Simulation summary

gaseous SiCl3 (name: silicon trichloride) was studied in ωB97M-V//ωB97X-D3(BJ), where its ΔE for cation relaxation from the neutral equilibrium structure equals -1.29 eV and its change in anion energy upon geometry optimization from the neutral structure equals -1.04 eV.
gaseous Ir(PF3) (name: (trifluorophosphine)iridium) was studied in ωB97M-V//ωB97X-D3(BJ), where its ΔE for cation relaxation from the neutral equilibrium structure equals -0.30 eV.
gaseous OsOCl4 (name: tetrachlorooxoosmium) was studied in ωB97M-V//ωB97X-D3(BJ), where its ΔE for cation relaxation from the neutral equilibrium structure equals -0.08 eV and its change in anion energy upon geometry optimization from the neutral structure equals -0.69 eV.
gaseous RuMeCl2 (name: dichloro(methyl)ruthenium) was studied in ωB97M-V//ωB97X-D3(BJ) (remark: a ground state's spin is unsure), where its ΔE for cation relaxation from the neutral equilibrium structure equals -0.16 eV.
gaseous AlMe3(thf) (name: trimethyl(tetrahydrofuran)aluminium) was studied in ωB97M-V//ωB97X-D3(BJ), where its ΔE for cation relaxation from the neutral equilibrium structure equals -1.06 eV.
Within ωB97M-V//ωB97X-D3(BJ), gaseous La(SiH3)3 (name: tris(silyl)lanthanum) is found to have an E(cation//rearranged cation) − E(cation//neutral) of -2.51 eV and a change in anion energy upon geometry optimization from the neutral structure of -0.20 eV.
gaseous Te(OH)(OMe) (name: hydroxo(methoxo)tellurium) was studied in ωB97M-V//ωB97X-D3(BJ), where its ΔE for cation relaxation from the neutral equilibrium structure equals -0.28 eV.
Within ωB97M-V//ωB97X-D3(BJ), gaseous Zr(OtBu)2 (name: bis(tert-butoxo)zirconium) (remark: spin-contaminated) is found to have a ΔE for cation relaxation from the neutral equilibrium structure of -0.21 eV and a change in anion energy upon geometry optimization from the neutral structure of -0.39 eV.
Within ωB97M-V//ωB97X-D3(BJ), gaseous Mg(SH) (name: (sulfanyl)magnesium) is found to have a ΔE for cation relaxation from the neutral equilibrium structure of -0.04 eV and a change in anion energy upon geometry optimization from the neutral structure of -0.11 eV.
Within ωB97M-V//ωB97X-D3(BJ), gaseous SeI4 (name: selenium tetraiodide) is found to have an E(cation//rearranged cation) − E(cation//neutral) of -1.06 eV and an E_anion(relaxed) − E_anion(vertical attachment) for an anion that rearranges of -1.14 eV.
Within ωB97M-V//ωB97X-D3(BJ), gaseous SO3 (name: sulfur trioxide) is found to have a ΔE for cation relaxation from the neutral equilibrium structure of -0.05 eV and a change in anion energy upon geometry optimization from the neutral structure of -1.62 eV.
Within ωB97M-V//ωB97X-D3(BJ), gaseous Mo(NtBu)H (name: (tert-butylimido)hydridomolybdenum) is found to have a ΔE for cation relaxation from the neutral equilibrium structure of -0.95 eV.
gaseous MgCl(OH) (name: chloro(hydroxo)magnesium) was studied in ωB97M-V//ωB97X-D3(BJ), where its ΔE for cation relaxation from the neutral equilibrium structure equals -0.48 eV and its change in anion energy upon geometry optimization from the neutral structure equals -0.44 eV.
gaseous SiCl3(NEtMe) (name: trichloro(ethylmethylamino)silane) was studied in ωB97M-V//ωB97X-D3(BJ), where its ΔE for cation relaxation from the neutral equilibrium structure equals -0.56 eV.
gaseous Sn(OH)3 (name: trihydroxotin) was studied in ωB97M-V//ωB97X-D3(BJ), where its ΔE for cation relaxation from the neutral equilibrium structure equals -1.09 eV and its change in anion energy upon geometry optimization from the neutral structure equals -0.81 eV.
Within ωB97M-V//ωB97X-D3(BJ), gaseous TiEtCl (name: chloro(ethyl)titanium) (remark: not a one-electron transition, so may not be a spectrum's first strong band) is found to have a ΔE for cation relaxation from the neutral equilibrium structure of -0.30 eV.